First-principles data

We ran r²SCAN on HfP$_{6}$Y$_{5}$ (C2/m, no. 12) and found that its imaginary part of the dielectric constant due to interband transitions at 3 eV is 10 and its imaginary part of the dielectric constant due to interband transitions at 5 eV is 8.6.
We ran r²SCAN on Ga$_{3}$Ta$_{5}$ (I4/mcm, no. 140) and found that its imaginary part of the dielectric constant due to interband transitions at 3 eV is 15 and its imaginary part of the dielectric constant due to interband transitions at 5 eV is 12.
When Au$_{3}$BaSn$_{4}$ (P4/mmm, no. 123) is calculated with r²SCAN, the imaginary part of the dielectric constant due to interband transitions at 3 eV is 14 and the imaginary part of the dielectric constant due to interband transitions at 5 eV is 4.7.
When Pd4BiAs2 (P42/mnm) is calculated with r²SCAN, the imaginary part of the dielectric constant due to interband transitions at 0.5 eV is 79, the imaginary part of the dielectric constant due to interband transitions at 0.75 eV is 57, the imaginary part of the dielectric constant due to interband transitions at 1 eV is 45, the imaginary part of the dielectric constant due to interband transitions at 1.25 eV is 47, the imaginary part of the dielectric constant due to interband transitions at 1.5 eV is 35 and the imaginary part of the dielectric constant due to interband transitions at 2 eV is 22.
We ran r2SCAN+rVV10 on SbSe$_{3}$Sn$_{2}$Y$_{6}$ (C2/m, no. 12) and found that its imaginary part of the dielectric constant due to interband transitions at 0.5 eV is 4.3, its imaginary part of the dielectric constant due to interband transitions at 0.75 eV is 8.7, its imaginary part of the dielectric constant due to interband transitions at 1 eV is 11, its imaginary part of the dielectric constant due to interband transitions at 1.25 eV is 10, its imaginary part of the dielectric constant due to interband transitions at 1.5 eV is 10 and its imaginary part of the dielectric constant due to interband transitions at 2 eV is 11.
When AgAlSn$_{2}$Sr (I$\bar{4}$m2, no. 119) is calculated with r²SCAN, the imaginary part of the dielectric constant due to interband transitions at 3 eV is 17 and the imaginary part of the dielectric constant due to interband transitions at 5 eV is 4.9.
We ran r²SCAN on Ag$_{3}$SnSr$_{2}$ (Cm, no. 8) and found that its imaginary part of the dielectric constant due to interband transitions at 0.5 eV is 38, its imaginary part of the dielectric constant due to interband transitions at 0.75 eV is 38, its imaginary part of the dielectric constant due to interband transitions at 1 eV is 31, its imaginary part of the dielectric constant due to interband transitions at 1.25 eV is 27, its imaginary part of the dielectric constant due to interband transitions at 1.5 eV is 24 and its imaginary part of the dielectric constant due to interband transitions at 2 eV is 21.
When Ga$_{2}$ScTi (P4/mmm, no. 123) is calculated with r²SCAN, the imaginary part of the dielectric constant due to interband transitions at 0.5 eV is 25, the imaginary part of the dielectric constant due to interband transitions at 0.75 eV is 22, the imaginary part of the dielectric constant due to interband transitions at 1 eV is 25, the imaginary part of the dielectric constant due to interband transitions at 1.25 eV is 25, the imaginary part of the dielectric constant due to interband transitions at 1.5 eV is 25 and the imaginary part of the dielectric constant due to interband transitions at 2 eV is 15.
We ran r²SCAN on BaIr4Sn6 (I-42m) and found that its imaginary part of the dielectric constant due to interband transitions at 0.5 eV is 15, its imaginary part of the dielectric constant due to interband transitions at 0.75 eV is 7.2, its imaginary part of the dielectric constant due to interband transitions at 1 eV is 8.2, its imaginary part of the dielectric constant due to interband transitions at 1.25 eV is 8.0, its imaginary part of the dielectric constant due to interband transitions at 1.5 eV is 7.5 and its imaginary part of the dielectric constant due to interband transitions at 2 eV is 16.
We ran r²SCAN on hexagonal palladium monotelluride and found that its imaginary part of the dielectric constant due to interband transitions at 0.5 eV is 124, its imaginary part of the dielectric constant due to interband transitions at 0.75 eV is 55, its imaginary part of the dielectric constant due to interband transitions at 1 eV is 34, its imaginary part of the dielectric constant due to interband transitions at 1.25 eV is 20, its imaginary part of the dielectric constant due to interband transitions at 1.5 eV is 16 and its imaginary part of the dielectric constant due to interband transitions at 2 eV is 13.
When Sn3TeS2 (Immm) is calculated with r2SCAN+rVV10, the imaginary part of the dielectric constant due to interband transitions at 3 eV is 19 and the imaginary part of the dielectric constant due to interband transitions at 5 eV is 4.7.
We ran r2SCAN+rVV10 on AuNdSb$_{2}$ (P4/nmm, no. 129) and found that its imaginary part of the dielectric constant due to interband transitions at 0.5 eV is 21, its imaginary part of the dielectric constant due to interband transitions at 0.75 eV is 24, its imaginary part of the dielectric constant due to interband transitions at 1 eV is 19, its imaginary part of the dielectric constant due to interband transitions at 1.25 eV is 20, its imaginary part of the dielectric constant due to interband transitions at 1.5 eV is 20 and its imaginary part of the dielectric constant due to interband transitions at 2 eV is 23.
When GePt$_{4}$Sc$_{2}$Si (Amm2, no. 38) is calculated with r²SCAN, the imaginary part of the dielectric constant due to interband transitions at 3 eV is 17 and the imaginary part of the dielectric constant due to interband transitions at 5 eV is 9.4.
When Ru$_{5}$Ta$_{3}$ (Cmmm, no. 65) is calculated with r²SCAN, the imaginary part of the dielectric constant due to interband transitions at 0.5 eV is 53, the imaginary part of the dielectric constant due to interband transitions at 0.75 eV is 38, the imaginary part of the dielectric constant due to interband transitions at 1 eV is 36, the imaginary part of the dielectric constant due to interband transitions at 1.25 eV is 34, the imaginary part of the dielectric constant due to interband transitions at 1.5 eV is 30 and the imaginary part of the dielectric constant due to interband transitions at 2 eV is 27.
We ran r²SCAN on Ga$_{5}$InRh$_{6}$ (Cmmm, no. 65) and found that its imaginary part of the dielectric constant due to interband transitions at 0.5 eV is 12, its imaginary part of the dielectric constant due to interband transitions at 0.75 eV is 19, its imaginary part of the dielectric constant due to interband transitions at 1 eV is 20, its imaginary part of the dielectric constant due to interband transitions at 1.25 eV is 18, its imaginary part of the dielectric constant due to interband transitions at 1.5 eV is 17 and its imaginary part of the dielectric constant due to interband transitions at 2 eV is 14.
We ran r²SCAN on ScPd4Sb (C2/m) and found that its imaginary part of the dielectric constant due to interband transitions at 3 eV is 14 and its imaginary part of the dielectric constant due to interband transitions at 5 eV is 6.9.